Computed values

compound	system	functional	remark	result
Ru(0001)-(2×2) with 0.25 ML of O in hcp sites	Cl atom (bonded to H, and to Ru of the surface; donating an H bond to O) of intact adsorbed HCl, at a coverage of 0.99/nm²	r²SCAN+rVV10	at best metastable, as a reacted form is lower	bond length Cl-H 1.32 Å; bond length Cl-Ru (to the surface) 2.56 Å; hydrogen-bond length from H to its acceptor (donated to O) 1.92 Å; height above the adsorbate-free surface's top heavy atom 1.4 Å
adsorbate-free β-Si$_3$N$_4$(0001)	Cl atom (bonded to H, and to Si of the surface) of intact adsorbed HCl, at a coverage of 0.67/nm²	r²SCAN+rVV10	the surface is metastable, as it has a lower form; at best metastable, as a reacted form is lower	bond length Cl-H 1.30 Å; bond length Cl-Si (to the surface) 2.35 Å; height above the adsorbate-free surface's top heavy atom 1.6 Å